Computed values

Calculations on Ba3HfSnPbO9 (space group P3m1) with DFT (PBEsol) yield an elastic modulus C33 of 252.7 GPa, an elastic modulus C44 of 91.53 GPa, a polycrystalline Poisson's ratio ν (Hill average) of 0.253, a polycrystalline longitudinal sound velocity of 5.713 km/s, a polycrystalline shear wave velocity of 3.287 km/s and an elastic-constant Debye temperature TD of 444.4 K.

With r2SCAN+D3(BJ), we obtain for tetragonal V₃Se₂ (space group I4/mmm) an elastic modulus C33 of 78.87 GPa, an elastic modulus C44 of 16.59 GPa and a polycrystalline Poisson's ratio ν (Hill average) of 0.254.

Calculations on rhombohedral LaAsO₃ (space group R3m) with DFT (PBEsol) yield an elastic modulus C33 of 33.65 GPa, an elastic modulus C44 of 12.37 GPa, a polycrystalline Poisson's ratio ν (Hill average) of 0.389, a polycrystalline longitudinal sound velocity of 3.955 km/s, a polycrystalline shear wave velocity of 1.685 km/s and an elastic-constant Debye temperature TD of 209.2 K.

Calculations on Mg2Pt5Cu (space group I4/mmm) with DFT (PBEsol) yield an elastic modulus C33 of 255.6 GPa, an elastic modulus C44 of 113.6 GPa, a polycrystalline Poisson's ratio ν (Hill average) of 0.307, a polycrystalline longitudinal sound velocity of 4.500 km/s, a polycrystalline shear wave velocity of 2.374 km/s and an elastic-constant Debye temperature TD of 323.1 K.

Calculations on Nb4Se7S (space group R3m) with rVV10 yield an elastic modulus C33 of 51.90 GPa, an elastic modulus C44 of 9.16 GPa, a highest phonon frequency at q = 0 for the cell used in the calculation of 327.8 cm-1 and a polycrystalline Poisson's ratio ν (Hill average) of 0.316.

Calculations on tetragonal Al₃Ni₂Mo (space group P4/mmm) with DFT (PBEsol) yield an elastic modulus C33 of 215.8 GPa, an elastic modulus C44 of 121.6 GPa, a free-carrier plasma energy averaged over all directions of 4.553 eV, a free-carrier plasma energy in the ab plane of 4.528 eV, a c-axis unscreened plasma energy of 4.602 eV and a direction-averaged ρλ of 13.11 10⁻¹⁶ Ω m².

With DFT (PBEsol), we obtain for tetragonal Mo₂Ti₂C₃ (space group I4/mmm) an elastic modulus C33 of 474.1 GPa, an elastic modulus C44 of 125.4 GPa, a polycrystalline Poisson's ratio ν (Hill average) of 0.255, a polycrystalline longitudinal sound velocity of 8.294 km/s, a polycrystalline shear wave velocity of 4.754 km/s and an elastic-constant Debye temperature TD of 701.7 K.

With SOGGA, we obtain for ScSbS (space group P4/nmm) an elastic modulus C33 of 121.0 GPa, an elastic modulus C44 of 27.33 GPa, a polycrystalline Poisson's ratio ν (Hill average) of 0.218, a polycrystalline longitudinal sound velocity of 5.075 km/s, a polycrystalline shear wave velocity of 3.047 km/s and an elastic-constant Debye temperature TD of 361.5 K.

Calculations on trigonal PdPtTe₃S (space group P3m1) with rVV10 yield an elastic modulus C33 of 60.61 GPa, an elastic modulus C44 of 20.64 GPa and a polycrystalline Poisson's ratio ν (Hill average) of 0.308.

Calculations on CaLa2AlO (space group P4/mmm) with hybrid DFT (HSE06) yield an elastic modulus C33 of 100.2 GPa, an elastic modulus C44 of 50.40 GPa, a polycrystalline Poisson's ratio ν (Hill average) of 0.232, a polycrystalline longitudinal sound velocity of 5.012 km/s, a polycrystalline shear wave velocity of 2.960 km/s and an elastic-constant Debye temperature TD of 335.9 K.

Calculations on hexagonal AlCuNiTi (space group P6̄m2) with DFT (PBEsol) yield an elastic modulus C33 of 296.4 GPa, an elastic modulus C44 of 55.00 GPa, a polycrystalline Poisson's ratio ν (Hill average) of 0.295, a polycrystalline longitudinal sound velocity of 6.457 km/s, a polycrystalline shear wave velocity of 3.483 km/s and an elastic-constant Debye temperature TD of 488.6 K.

With SOGGA, we obtain for ReAlSn (space group I4mm) an elastic modulus C33 of 321.6 GPa, an elastic modulus C44 of 159.2 GPa, a polycrystalline Poisson's ratio ν (Hill average) of 0.215, a polycrystalline longitudinal sound velocity of 5.611 km/s, a polycrystalline shear wave velocity of 3.382 km/s and an elastic-constant Debye temperature TD of 440.8 K.

With DFT (PBEsol), we obtain for trigonal Pd₂MgCaGe₂ (space group P3̄m1) an elastic modulus C33 of 101.1 GPa, an elastic modulus C44 of 29.11 GPa, a free-carrier plasma energy averaged over all directions of 5.498 eV, a free-carrier plasma energy in the ab plane of 6.277 eV, a c-axis unscreened plasma energy of 3.450 eV and a direction-averaged ρλ of 11.83 10⁻¹⁶ Ω m².

With DFT (PBEsol), we obtain for hexagonal Zn₂GaFe₃ (space group P6/mmm) (remark: not the ground state) an elastic modulus C33 of 211.4 GPa, an elastic modulus C44 of 35.20 GPa, a highest phonon frequency at q = 0 for the cell used in the calculation of 328.7 cm-1, a maximum atom-resolved spin moment of 1.964 μ_B and a polycrystalline Poisson's ratio ν (Hill average) of 0.373.

With hybrid DFT (HSE06), we obtain for BaPdSnSi2 (space group I4mm) an elastic modulus C33 of 116.8 GPa, an elastic modulus C44 of 46.07 GPa, a polycrystalline Poisson's ratio ν (Hill average) of 0.269, a polycrystalline longitudinal sound velocity of 4.552 km/s, a polycrystalline shear wave velocity of 2.558 km/s and an elastic-constant Debye temperature TD of 301.2 K.

Calculations on tetragonal LaPtGe₂Sn (space group I4mm) with rev-vdW-DF2 yield an elastic modulus C33 of 115.6 GPa, an elastic modulus C44 of 11.84 GPa, a polycrystalline Poisson's ratio ν (Hill average) of 0.392, a polycrystalline longitudinal sound velocity of 3.549 km/s, a polycrystalline shear wave velocity of 1.498 km/s and an elastic-constant Debye temperature TD of 177.3 K.

Calculations on Ag4CaSb2 (space group R-3m) with DFT (PBEsol) yield an elastic modulus C33 of 81.54 GPa, an elastic modulus C44 of 13.69 GPa, a polycrystalline Poisson's ratio ν (Hill average) of 0.382, a polycrystalline longitudinal sound velocity of 3.311 km/s, a polycrystalline shear wave velocity of 1.446 km/s and an elastic-constant Debye temperature TD of 175.4 K.

With DFT (PBEsol), we obtain for hexagonal SnCdBa (space group P6₃mc) an elastic modulus C33 of 31.84 GPa, an elastic modulus C44 of 35.76 GPa, a polycrystalline Poisson's ratio ν (Hill average) of 0.229, a polycrystalline longitudinal sound velocity of 3.190 km/s, a polycrystalline shear wave velocity of 1.891 km/s and an elastic-constant Debye temperature TD of 198.5 K.

With rVV10, we obtain for rhombohedral SnGeBi₂Te₅ (space group R3m) an elastic modulus C33 of 40.38 GPa, an elastic modulus C44 of 9.71 GPa and a polycrystalline Poisson's ratio ν (Hill average) of 0.314.

Calculations on HfTa2CN2 (space group I4mm) with DFT (PBEsol) yield an elastic modulus C33 of 549.8 GPa, an elastic modulus C44 of 118.3 GPa, a free-carrier plasma energy averaged over all directions of 7.768 eV, a free-carrier plasma energy in the ab plane of 9.320 eV, a c-axis unscreened plasma energy of 2.702 eV and a direction-averaged ρλ of 7.911 10⁻¹⁶ Ω m².

As measured, Cu2Zr3 (amorphous) has a Debye temperature of 180 K. Calculations on tetragonal Cu₂Zr₃ (space group I4/mmm) with DFT (PBEsol) yield an elastic modulus C33 of 154.0 GPa, an elastic modulus C44 of 68.19 GPa, a polycrystalline Poisson's ratio ν (Hill average) of 0.319, a polycrystalline longitudinal sound velocity of 4.926 km/s, a polycrystalline shear wave velocity of 2.537 km/s and an elastic-constant Debye temperature TD of 323.6 K.

Calculations on YInAl2N4 (space group I-4) with hybrid DFT (HSE06) yield an elastic modulus C33 of 174.6 GPa, an elastic modulus C44 of 109.4 GPa, a polycrystalline Poisson's ratio ν (Hill average) of 0.325, a polycrystalline longitudinal sound velocity of 7.111 km/s, a polycrystalline shear wave velocity of 3.623 km/s and an elastic-constant Debye temperature TD of 511.9 K.

With DFT (PBEsol), we obtain for tetragonal InAlAu₄Sc₆ (space group I4/mmm) an elastic modulus C33 of 120.2 GPa, an elastic modulus C44 of 55.93 GPa, a polycrystalline Poisson's ratio ν (Hill average) of 0.332, a polycrystalline longitudinal sound velocity of 4.201 km/s, a polycrystalline shear wave velocity of 2.108 km/s and an elastic-constant Debye temperature TD of 261.9 K.

Calculations on tetragonal AlCuNi₂ (space group P4/mmm) with DFT (LDA) yield an elastic modulus C33 of 259.5 GPa, an elastic modulus C44 of 148.0 GPa, a polycrystalline Poisson's ratio ν (Hill average) of 0.301, a polycrystalline longitudinal sound velocity of 6.455 km/s, a polycrystalline shear wave velocity of 3.442 km/s and an elastic-constant Debye temperature TD of 517.8 K.

With SG4, we obtain for hexagonal MgBaSe₂ (space group P6₃/mmc) an elastic modulus C33 of 97.31 GPa, an elastic modulus C44 of 28.43 GPa, a polycrystalline Poisson's ratio ν (Hill average) of 0.289, a polycrystalline longitudinal sound velocity of 4.040 km/s, a polycrystalline shear wave velocity of 2.201 km/s and an elastic-constant Debye temperature TD of 245.2 K.

With DFT (PBEsol), we obtain for CsRb2Au3 (space group P4/mmm) an elastic modulus C33 of 22.69 GPa, an elastic modulus C44 of 11.42 GPa, a polycrystalline Poisson's ratio ν (Hill average) of 0.271, a polycrystalline longitudinal sound velocity of 1.931 km/s, a polycrystalline shear wave velocity of 1.081 km/s and an elastic-constant Debye temperature TD of 110.9 K.

With DFT (PBEsol), we obtain for trigonal ZrPbP₂O₈ (space group P3̄m1) an elastic modulus C33 of 96.33 GPa, an elastic modulus C44 of 43.03 GPa, a polycrystalline Poisson's ratio ν (Hill average) of 0.311, a polycrystalline longitudinal sound velocity of 5.112 km/s, a polycrystalline shear wave velocity of 2.680 km/s and an elastic-constant Debye temperature TD of 369.0 K.

Calculations on tetragonal PdTaGe₂ (space group P4/nmm) with DFT (PBEsol) yield an elastic modulus C33 of 244.6 GPa, an elastic modulus C44 of 90.37 GPa, a polycrystalline Poisson's ratio ν (Hill average) of 0.297, a polycrystalline longitudinal sound velocity of 4.918 km/s, a polycrystalline shear wave velocity of 2.644 km/s and an elastic-constant Debye temperature TD of 350.7 K.

With hybrid DFT (HSE06), we obtain for tetragonal Ni₂YMg₂ (space group I4/mmm) an elastic modulus C33 of 117.3 GPa, an elastic modulus C44 of 10.88 GPa, a polycrystalline Poisson's ratio ν (Hill average) of 0.398, a polycrystalline longitudinal sound velocity of 4.551 km/s, a polycrystalline shear wave velocity of 1.877 km/s and an elastic-constant Debye temperature TD of 240.1 K.

With DFT (PBEsol), we obtain for trigonal ScLaRb₂S₄ (space group P3̄m1) an elastic modulus C33 of 79.16 GPa, an elastic modulus C44 of 25.22 GPa, a polycrystalline Poisson's ratio ν (Hill average) of 0.266, a polycrystalline longitudinal sound velocity of 4.529 km/s, a polycrystalline shear wave velocity of 2.559 km/s and an elastic-constant Debye temperature TD of 283.8 K.

Calculations on CsAgSnCl6 (space group P312) with DFT (LDA) yield an elastic modulus C33 of 19.23 GPa, an elastic modulus C44 of 8.65 GPa, a polycrystalline Poisson's ratio ν (Hill average) of 0.411, a polycrystalline longitudinal sound velocity of 2.676 km/s, a polycrystalline shear wave velocity of 1.039 km/s and an elastic-constant Debye temperature TD of 110.9 K.

Calculations on rhombohedral BiAlZn₂O₆ (space group R3) with DFT (PBEsol) yield an elastic modulus C33 of 251.6 GPa, an elastic modulus C44 of 69.75 GPa, a polycrystalline Poisson's ratio ν (Hill average) of 0.311, a polycrystalline longitudinal sound velocity of 6.270 km/s, a polycrystalline shear wave velocity of 3.286 km/s and an elastic-constant Debye temperature TD of 496.5 K.